Calculated properties

r2SCAN (on a learned potential's structures, which DFT didn't relax again where its forces were small, with any size correction from that potential's own relaxations) predicts that Gd2O3 (Ia-3, cubic) has a migration energy for vacancy-mediated O diffusion along the most favorable pathway of 0.98 eV. r2SCAN+U (on a learned potential's structures, which DFT didn't relax again where its forces were small, with any size correction from that potential's own relaxations) gives Mg30ZnFeO32 (P4/mmm, tetragonal) (remark: here with no correction for the supercell's size) a migration energy for vacancy-mediated O diffusion along the most favorable pathway of 2.65 eV. r2SCAN (on a learned potential's structures, which DFT didn't relax again where its forces were small, with any size correction from that potential's own relaxations) predicts that Cu4WO5 (I4, tetragonal) (ion: O, by: vacancy, directions: 1) (remark: here with no correction for the supercell's size) has a migration energy for vacancy-mediated O diffusion along the most favorable pathway of 0.90 eV. r2SCAN (on a learned potential's structures, which DFT didn't relax again where its forces were small, with any size correction from that potential's own relaxations) gives BiGaTeO6 (P-31c, trigonal) (ion: O, by: vacancy, directions: 1) (remark: here with no correction for the supercell's size) a migration energy for vacancy-mediated O diffusion along the most favorable pathway of 1.75 eV. r2SCAN+U (on a learned potential's structures, which DFT didn't relax again where its forces were small, with any size correction from that potential's own relaxations) gives Mg7Fe2O9 (C2, monoclinic) (remark: here with no correction for the supercell's size) a migration energy for vacancy-mediated O diffusion along the most favorable pathway of 0.79 eV. r2SCAN+U (on a learned potential's structures, which DFT didn't relax again where its forces were small, with any size correction from that potential's own relaxations) gives geikielite (MgTiO3) (ion: O, by: vacancy, directions: 1) a migration energy for vacancy-mediated O diffusion along the most favorable pathway of 0.80 eV. r2SCAN (on a learned potential's structures, which DFT didn't relax again where its forces were small, with any size correction from that potential's own relaxations) predicts that In3RhO6 (Ia-3, cubic) (ion: O, by: vacancy, directions: 1) has a migration energy for vacancy-mediated O diffusion along the most favorable pathway of 0.97 eV. r2SCAN (on a learned potential's structures, which DFT didn't relax again where its forces were small, with any size correction from that potential's own relaxations) gives Ba2TcO5 (Pnma, orthorhombic) (ion: O, by: vacancy, directions: 1) a migration energy for vacancy-mediated O diffusion along the most favorable pathway of 0.33 eV. r2SCAN+rVV10 (on a learned potential's structures, which DFT didn't relax again where its forces were small, with any size correction from that potential's own relaxations) gives Pb2ThO4 (I4/mmm, tetragonal) (ion: O, by: vacancy, directions: 1) a migration energy for vacancy-mediated O diffusion along the most favorable pathway of 0.40 eV. r2SCAN (on a learned potential's structures, which DFT didn't relax again where its forces were small, with any size correction from that potential's own relaxations) gives Li3La3Te2O12 (Ia-3d) (ion: O, by: vacancy, directions: 1) a migration energy for vacancy-mediated O diffusion along the most favorable pathway of 1.58 eV. r2SCAN+rVV10 (on a learned potential's structures, which DFT didn't relax again where its forces were small, with any size correction from that potential's own relaxations) gives Ti2SnO6 (I41/amd, tetragonal) (ion: O, by: vacancy, directions: 1) (remark: here with no correction for the supercell's size) a migration energy for vacancy-mediated O diffusion along the most favorable pathway of 0.26 eV. r2SCAN (on a learned potential's structures, which DFT didn't relax again where its forces were small, with any size correction from that potential's own relaxations) gives Ba4Eu4Zn3PtO15 (P63mc, hexagonal) (remark: here with no correction for the supercell's size) a migration energy for vacancy-mediated O diffusion along the most favorable pathway of 1.08 eV.